Computed values

| Crystal | Symmetry | Case | measured | Theory | Remark | Result |
|---|---|---|---|---|---|---|
| BSbO4 | I41/amd | - | - | B3LYP | - | theoretical gap between the highest occupied and lowest unoccupied levels 3.691 eV |
| (100)-oriented CoPtNi surface | P4/nmm, #129 | thickness t = 5.3 Å | - | PET-OMat-S (machine-learned potential) | - | surface energy 2.00 J/m2 |
| ScInAl2O6 | R3 | neutral In-on-Sc antisite, 40-atom cell | - | DFT (r2SCAN) | - | average outward displacement of the defect's nearest neighbors 0.040 Å; maximum change in position of a host atom 0.061 Å |
| ordered Si0.5Ge2.5N4 | I-4, #82 | neutral V_Ge (site 1 of 2), 28-atom simulation cell | - | DFT (PBEsol) | - | total spin moment per cell 4 Bohr magnetons |
| (010)-oriented ordered Ge0.5Sn0.5O2 surface | Cmmm, #65 | thickness t = 10.0 Å | - | DFT-LDA | - | EA 6.62 eV |
| ordered Hf0.25Ti0.75O2 | C222, #21 | neutral V_O (site 1 of 3), 36-atom simulation cell | - | DFT (r2SCAN) | - | theoretical maximum gap around the Fermi energy 2.462 eV; theoretical gap between the highest occupied and lowest unoccupied levels 0.186 eV |
| (110)-oriented NbNiSi surface | F-43m, #216 | thickness t = 9.8 Å | - | DFT-LDA | - | work function Φ 4.82 eV |
| RuIrSi4 | R-3m | (11-20) surface, 3.8 Å film | - | DFT-LDA | - | work function Φ 4.90 eV |
| 4H-SnS2 | P63mc | sheet, 3 layers | SnS2 (P-3m1): electron affinity = 4.16 eV (single crystal, 300 K, slight surface contamination, possible band bending, XPS and IPES) | DFT (PBE) | doubtful | EA 5.63 eV |
| MnTiI6 | R3, #146 | - | - | DFT (PBE) | - | theoretical bandgap energy 0.32 eV |
| Bi2TeSSe | - | two-dimensional (2D) nanosheet | - | PBEsol+D3(BJ) | doubtful | VBM depth below vacuum 5.93 eV |
| Li2CuO2 | Immm | (010) surface, 5.5 Å film | - | DFT (PBEsol) | - | mean nearest-neighbour (NN) spacing 1.904 Å; slab thickness between the outermost nuclei 3.812 Å; smallest interatomic separation 1.874 Å |
| W2Se3S | - | sheet | - | GFN1-xTB (tight binding) | - | theoretical maximum gap around the Fermi energy 2.080 eV; theoretical gap between the highest occupied and lowest unoccupied levels 2.080 eV |
| ordered Ge0.3Si0.7 | R3m, #160 | As_Ge (site 2 of 3), substituted fraction x = 1/9 | - | DFT (PBE) | - | cell length a 3.931 Å; c 48.03 Å; avg. dopant–NN distance (4 neighbors) 2.452 Å; per-atom volume change ΔV/V0 -0.097 % |
| (110)-oriented IrCuAl2 surface | Cmme, #67 | thickness t = 8.7 Å | - | rev-vdW-DF2 | - | work function Φ 4.95 eV |
| ordered Sn0.0625Si0.4375Ge0.5 | Pm, #6 | neutral Si_Ge (site 7 of 8), 32-atom supercell, elemental reference states | - | DFT (PBEsol) | - | energy of formation 0.01 eV |
| ZrSnS4 | P3m1, #156 | In_Sn, substituted fraction x = 1/4 | - | PBE+D3(BJ) | doubtful: the moment doesn't fit the electron count, so bands are partly filled on this k-mesh | total spin moment per cell 0.562 Bohr magnetons; maximum site-projected spin moment 0.054 Bohr magnetons |
| DyNiSb | F-43m | Hf substituting for Dy, 25% Hf | - | DFT (PBEsol) | - | spin polarization P close to the Fermi level -90.66 %; total spin moment per cell 14.04 Bohr magnetons; maximum site-projected spin moment 4.690 Bohr magnetons |
| (110)-oriented Ge2N2O surface | Cmc21, #36 | thickness t = 9.8 Å | - | DFT-LDA | - | VBM depth below vacuum 6.69 eV |
| ZrTiO4 | P21/m | (010) surface, 7.7 Å film | - | DFT (r2SCAN) | - | surface energy 0.57 J/m2 |
| (110)-oriented Pb2Sn4Se3Te3 surface | P2/m, #10 | thickness t = 11.3 Å | - | DFT (r2SCAN) | - | theoretical minimum direct energy gap 0.374 eV |
| (100)-oriented RuCoSi2 surface | P21, #4 | thickness t = 13.7 Å | - | DFT (PBEsol) | - | surface energy 2.69 J/m2 |
| (101)-oriented φ-AgIn2 surface | - | thickness t = 8.9 Å | - | WC | doubtful | DOS near EF (about ±0.2 eV) 0.348 states/eV per atom |
| Ni2Ge | Pnma | (010) surface, 5.8 Å film | - | DFT (PBE) | - | mean nearest-neighbour (NN) spacing 2.389 Å; slab thickness between the outermost nuclei 4.146 Å; smallest interatomic separation 2.360 Å |